{"compound": "ZnCd₅SeS₃Te₂", "space_group": "Cm", "system": "-3% biaxial strain in the (010) plane, other dimensions held", "method": "hybrid DFT (HSE06)", "min. optical phonon freq. at Γ (imag. as negative) [1/cm]": 29.72}
{"compound": "Au₈Mo", "space_group": "I4/mmm", "method": "PET-OMat-S (machine-learned potential)", "average volume per atom [Å³/atom]": 17.8}
{"compound": "GaBP2", "space_group": "P3m1", "system": "+3% biaxial strain in the (0001) plane, other dimensions held", "method": "DFT-PBEsol", "energy difference ΔE with respect to the unstrained lattice [meV/atom]": 21.86, "mean in-plane normal stress in the tension-positive convention [GPa]": 7.056}
{"compound": "SrCa5Te6", "space_group": "C2/m", "method": "hybrid DFT (HSE06)", "remark": "doubtful", "electron band mass [m_e]": 0.34}
{"compound": "SnZr₂N", "space_group": "R3m", "method": "PET-OMat-S (machine-learned potential)", "remark": "without LO-TO splitting", "highest phonon wavenumber at q = 0 (without LO–TO splitting) [1/cm]": 463}
{"compound": "In₂BP₃", "space_group": "I4̄m2", "system": "-3% uniaxial strain along [001]", "method": "DFT (r2SCAN)", "mean transverse strain ε_trans [%]": 1.116}
{"compound": "AuCaO₂", "space_group": "C2/m", "method": "PET-OMAD-S (machine-learned potential)", "min. optical phonon freq. at Γ (imag. as negative) [1/cm]": 73.01, "lattice thermal conductivity (κ_xx + κ_yy + κ_zz)/3 at 300 K [W/(m K)]": 5.088, "isotropic average of the lattice thermal conductivity tensor at 300 K in the absence of isotopic disorder [W/(m K)]": 5.107}
{"compound": "CaNiCuSi2", "space_group": "I-4m2", "method": "DFT (r2SCAN)", "a-axis length [angstrom]": 4.014, "length of lattice vector c [angstrom]": 9.661, "crystallographic density D_x [g/cm^3]": 4.660, "avg. NN distance r_NN [angstrom]": 2.486}
{"compound": "ordered In₀.₇₅Ga₀.₂₅Sb₀.₂₅As₀.₇₅", "space_group": "Amm2", "system": "+2.4% biaxial strain in the (100) plane", "method": "hybrid DFT (HSE06)", "energy difference ΔE with respect to the unstrained lattice [meV/atom]": 14.27, "mean in-plane normal stress in the tension-positive convention [GPa]": 2.496}
{"compound": "AlZn₂AgS₄", "space_group": "I4̄2m", "method": "hybrid DFT (HSE06)", "calculated smallest direct gap [eV]": 3.058, "hole effective mass (harmonic mean over directions) [m_e]": 0.698}
{"compound": "PbCs₂Br₄", "space_group": "C2/m", "system": "+2% biaxial strain in the (010) plane, other dimensions held", "method": "DFT (LDA)", "calculated band gap [eV]": 2.70}
{"compound": "Ag₂BaSiS₃Se", "space_group": "P1", "method": "PET-OMat-S+D3(BJ) (machine-learned potential)", "remark": "without LO-TO splitting", "highest phonon wavenumber at q = 0 (without LO–TO splitting) [1/cm]": 509}
{"compound": "HfTa₂SiC₄", "space_group": "P3m1", "method": "OFR2", "average volume per atom [Å³/atom]": 13.6}
{"compound": "In₇Au₄Sb", "space_group": "P4̄3m", "method": "DFT (r2SCAN)", "formation energy from the elements [eV per atom]": -0.27}
{"compound": "In₅NP₄", "space_group": "R3m", "system": "-1.5% uniaxial strain along [0001]", "method": "SevenNet-0 (machine-learned potential)", "remark": "without LO-TO splitting", "highest phonon wavenumber at q = 0 (without LO–TO splitting) [1/cm]": 458}
{"compound": "Zr₃BN", "space_group": "R3̄", "system": "on the lattice of Zr3CN", "method": "BLYP", "density of states within about 0.2 eV of the Fermi energy [states/eV per atom]": 0.704}
{"compound": "MgSrSe₂", "space_group": "R3̄m", "method": "DFT-PBEsol", "min. optical phonon freq. at Γ (imag. as negative) [1/cm]": 115.8, "average electronic part of the relative permittivity": 6.165, "directionally averaged long-wavelength refractive index": 2.483, "refractive index difference n_e − n_o": 0.021}
{"compound": "Rb2NaAlCl6", "space_group": "Fm-3m", "method": "hybrid DFT (HSE06)", "a-axis length [angstrom]": 10.18, "crystallographic density D_x [g/cm^3]": 2.730, "avg. NN distance r_NN [angstrom]": 2.628}
{"compound": "Pt₂FeMg", "space_group": "P4/mmm", "method": "SevenNet-l3i5 (machine-learned potential)", "remark": "doubtful: it relaxed to a cell whose proportions differ from the given one's by over 8%", "bulk elastic modulus [GPa]": 208}
{"compound": "ordered CsAsTe₀.₅S₀.₅Se₂", "space_group": "P1", "method": "DFT (LDA)", "remark": "doubtful: it includes the strain energy of another functional's geometry", "formation energy from the elements [eV per atom]": -0.43}
{"compound": "W₂ScNaO₈", "space_group": "I4̄", "method": "r2SCAN0", "calculated smallest direct gap [eV]": 6.106}
{"compound": "CdAl4N4Te", "space_group": "R3m", "method": "DFT (r2SCAN)", "remark": "without LO-TO splitting", "highest phonon wavenumber at q = 0 (without LO–TO splitting) [1/cm]": 777}
{"compound": "GaCuTeS", "space_group": "Cc", "method": "PET-MAD-S 1.6 (machine-learned potential)", "average volume per atom [Å³/atom]": 22.7}
{"compound": "In3Al4P7", "space_group": "R3m", "system": "+1.2% uniaxial strain along [1-100]", "method": "DFT-PBEsol", "average volume per atom [Å³/atom]": 22.6}